Calculations on CdSnS2 (Amm2) with rVV10 yield a density of states within about 0.2 eV of the Fermi level of 0.202 states/eV per atom and a mean Fermi velocity of 4.027 10⁵ m/s. Calculations on CoMo4NiPt2 (Amm2) with TM yield a density of states within about 0.2 eV of the Fermi level of 1.024 states/eV per atom. With HSE06 hybrid DFT, we obtain for CoSi2 (P6/mmm) a density of states within about 0.2 eV of the Fermi level of 0.552 states/eV per atom and a mean Fermi velocity of 6.050 10⁵ m/s. With GGA-PBEsol, we obtain for C3N2NbRu4 (R-3m) a density of states within about 0.2 eV of the Fermi level of 0.830 states/eV per atom. Calculations on HfIrSi (P-62m) with GGA-PBEsol yield a density of states within about 0.2 eV of the Fermi level of 0.461 states/eV per atom. Calculations on BaMoSe3 (Pm-3m) with r²SCAN+rVV10 yield a density of states within about 0.2 eV of the Fermi level of 0.679 states/eV per atom. With r2SCAN meta-GGA, we obtain for Ag2CaGe2 (I4/mmm) (biaxial ε∥ = +1.5%, (001) plane) a density of states within about 0.2 eV of the Fermi level of 0.284 states/eV per atom, an energy relative to the unstrained cell of 2.736 meV/atom and a mean in-plane stress, positive in tension of 1.475 GPa. Calculations on fluorite-type LaH2 (Fm-3m) with LDA (VWN) yield a density of states within about 0.2 eV of the Fermi level of 0.334 states/eV per atom and a mean Fermi velocity of 4.875 10⁵ m/s. With r2SCAN meta-GGA, we obtain for Ta2Ru (C2/m) (+2.4% uniaxial strain along [100], other dimensions held) a density of states within about 0.2 eV of the Fermi level of 0.637 states/eV per atom, an energy relative to the unstrained cell of 8.719 meV/atom and a uniaxial stress, positive in tension of 6.937 GPa. Calculations on purple plague (AuAl2) (Fm-3m) (+2% uniaxial strain along [110]) with HSE12 yield a density of states within about 0.2 eV of the Fermi level of 0.246 states/eV per atom and a mean Fermi velocity of 13.30 10⁵ m/s. With r2SCAN meta-GGA, we obtain for AlGe3Ni4Y2 (P-4m2) (+3% uniaxial strain parallel to [100]) a density of states within about 0.2 eV of the Fermi level of 0.572 states/eV per atom, an energy relative to the unstrained cell of 6.548 meV/atom and a uniaxial stress, positive in tension of 4.306 GPa. Calculations on Al6Co3Cu (P3m1) with GGA-PBEsol yield a density of states within about 0.2 eV of the Fermi level of 0.638 states/eV per atom. Calculations on FeMn3Nb4 (Pmmm) (biaxial ε∥ = -0.8%, (010) plane) with r2SCAN meta-GGA yield a density of states within about 0.2 eV of the Fermi level of 0.522 states/eV per atom, a spin polarisation near the Fermi level of 42.56 % and a largest spin moment on one atom of 1.649 μB. With r2SCAN meta-GGA, we obtain for Hf2RuTi (P4/mmm) (biaxial ε∥ = +0.75%, (001) plane) a density of states within about 0.2 eV of the Fermi level of 1.218 states/eV per atom, a mean Fermi velocity of 2.983 10⁵ m/s, an energy relative to the unstrained cell of 1.587 meV/atom and a mean in-plane stress, positive in tension of 1.948 GPa. With MS-PBEl, we obtain for Cr3Ni (Pm-3n) (biaxial ε∥ = +1%, (001) plane) a density of states within about 0.2 eV of the Fermi level of 1.424 states/eV per atom, an energy relative to the unstrained cell of 3.734 meV/atom and a mean in-plane stress, positive in tension of 5.259 GPa. Calculations on AlTiZn (P63/mmc) (-1% uniaxial strain parallel to [1-100]) with MS1 (remark: doubtful) yield a density of states within about 0.2 eV of the Fermi level of 0.483 states/eV per atom. With r2SCAN meta-GGA, we obtain for CdSiAsN (I212121) a density of states within about 0.2 eV of the Fermi level of 0.024 states/eV per atom. With TPSS, we obtain for N3Ti2Zr (I4/mmm) a density of states within about 0.2 eV of the Fermi level of 0.386 states/eV per atom. With PBEsol+U+SOC, we obtain for Ge2NiRuSm (I-4m2) a density of states within about 0.2 eV of the Fermi level of 0.888 states/eV per atom, a largest spin moment on one atom of 5.257 μB and a largest orbital moment on one atom, in size of 1.901 μB. With HSE06 hybrid DFT, we obtain for PtCd8 (I4/mmm) a density of states within about 0.2 eV of the Fermi level of 0.300 states/eV per atom. With r2SCAN meta-GGA, we obtain for GePtSr2 (R3m) a density of states within about 0.2 eV of the Fermi level of 0.647 states/eV per atom, a shear modulus (Hill average) of 10.24 GPa, a Young's modulus (Hill average) of 26.99 GPa, an elastic constant C11 of 72.21 GPa, an elastic constant C12 of 27.52 GPa and an elastic constant C13 of 6.68 GPa. Calculations on Ag3Cu3Ga2 (Pmmm) with optB86b-vdW yield a density of states within about 0.2 eV of the Fermi level of 0.308 states/eV per atom. Calculations on As2BIn (R3m) with SCAN yield a density of states within about 0.2 eV of the Fermi level of 0.056 states/eV per atom. Calculations on Al5TiZn2 (C2/m) (biaxial ε∥ = -2%, (010) plane) with optPBE-vdW yield a density of states within about 0.2 eV of the Fermi level of 0.346 states/eV per atom.